Simulation summary

Co₃Cu₃Sn₂ in Pmm2, #25 (ε_[100] = -1.2%, uniaxial) was studied in PBEsol, where its total magnetic moment per atom equals 0.29 Bohr magnetons per atom. Lu₅Ni₂In₄ in Pbam, #55 was studied in PBE, where its total magnetic moment per atom equals 0.00 Bohr magnetons per atom. tetragonal La₄Ni₃O₁₀ was studied in revPBE (remark: doubtful), where its total magnetic moment per atom equals 0.03 Bohr magnetons per atom. Within PBEsol, Fe₂InO₄ in R3̄m, #166 is found to have a total magnetic moment per atom of 1.29 Bohr magnetons per atom. Within PBE, Ru₂Co₃Al₅ in P6̄m2, #187 is found to have a total magnetic moment per atom of 0.19 Bohr magnetons per atom. Hf₂CoNi₃Si₄ in C222, #21 was studied in LDA (remark: doubtful: the smearing may have much effect on the result), where its total magnetic moment per atom equals 0.00 Bohr magnetons per atom. MnFe₂Pt₄Ni₅ in Pmm2, #25 was studied in PBE, where its total magnetic moment per atom equals 1.17 Bohr magnetons per atom. Within PBE, Ru₂Co₄InAl in R3̄m, #166 (in the Fe₂Co₄InAl lattice) is found to have a total magnetic moment per atom of 1.03 Bohr magnetons per atom. Within PBE, MnGeS₂ in C2/m, #12 (under biaxial strain of -1.5% in the (001) plane, other dimensions fixed) is found to have a total magnetic moment per atom of 0.00 Bohr magnetons per atom. KMnHfF7 in Cmcm was studied in r²SCAN, where its total magnetic moment per atom equals 0.50 Bohr magnetons per atom. ScHfCo2 in Fm-3m was studied in LDA (VWN), where its total magnetic moment per atom equals 0.00 Bohr magnetons per atom. WReSe4 in P-6m2 (at 1 GPa) was studied in r2SCAN+rVV10, where its total magnetic moment per atom equals 0.15 Bohr magnetons per atom. TiSi₃C₃Sn in P3m1, #156 was studied in rVV10, where its total magnetic moment per atom equals 0.04 Bohr magnetons per atom. Within r²SCAN, CaLaNi₂O₆ in Fm3̄m, #225 is found to have a total magnetic moment per atom of 0.09 Bohr magnetons per atom. MoFeCuZn in P4mm, #99 was studied in PBEsol, where its total magnetic moment per atom equals 0.60 Bohr magnetons per atom. Within rev-vdW-DF2, MoVSe₄ in P6̄m2, #187 is found to have a total magnetic moment per atom of 0.14 Bohr magnetons per atom. Within WC, YMn₆Sn₆ in P6/mmm, #191 (ε_[0001] = -1.2%, uniaxial) is found to have a total magnetic moment per atom of 0.98 Bohr magnetons per atom. CuZn₅O₆ in P3m1, #156 (+2.25% shear deformation between [112̄0] and [0001]) was studied in PBEsol, where its total magnetic moment per atom equals 0.03 Bohr magnetons per atom. Ca₄Ni₆MoO₁₆ in Fmm2, #42 was studied in r²SCAN, where its total magnetic moment per atom equals 0.00 Bohr magnetons per atom. Within PBE, MnTiO₃ in R3c, #161 (at 2.5 GPa) is found to have a total magnetic moment per atom of 1.00 Bohr magnetons per atom. C14 Fe₂W (+3.6% shear deformation between [0001] and [11̄00]) was studied in PBEsol (remark: doubtful), where its total magnetic moment per atom equals 0.40 Bohr magnetons per atom. CsTiCl₃ in P6₃/mmc, #194 ((0001) biaxial strain, ε = -1%) was studied in vdW-DF-cx (remark: doubtful: the k-mesh, or the interpolation on it, may be too coarse), where its total magnetic moment per atom equals 0.23 Bohr magnetons per atom. FePt₂Ni₄ in R3̄m, #166 was studied in PBE, where its total magnetic moment per atom equals 0.86 Bohr magnetons per atom. Fe₃Al₂B in P4₃32, #212 was studied in PBE, where its total magnetic moment per atom equals 0.81 Bohr magnetons per atom.